First-principles data

diamond (C), Tc$_{\mathrm{C}}$, charge 0, spin 1/2, about D2d symmetry, nucleus: C with 4 C at 1.54 to 1.56 Å, 2.96 Å from the atom with the most spin, mean of 8 alike / PBEsol on HSE06 geometries / isotropic ¹³C hyperfine coupling a: -0.96 MHz / axial ¹³C hyperfine coupling b (A∥ = a + 2b): 0.64 MHz / net spin on the atom (in its Voronoi cell): 0.000 electrons
4H-SiC in P6$_3$mc, hexagonal, B$_{\mathrm{C}}$-Ge$_{\mathrm{Si}}$ associate, 4H polytype, charge +1, spin 1, on the hexagonal site of Si and the quasi-cubic site of C, about C1 symmetry, nucleus: C with 3 Si at 1.88 to 1.89 Å and 1 Ge at 1.96 Å, 3.18 Å from the atom with the most spin / DD-PBE0 on HSE06 geometries (remark: the ground state is unsure) / isotropic ¹³C hyperfine coupling a: 4.73 MHz / axial ¹³C hyperfine coupling b (A∥ = a + 2b): 5.25 MHz / net spin on the atom (in its Voronoi cell): 0.115 electrons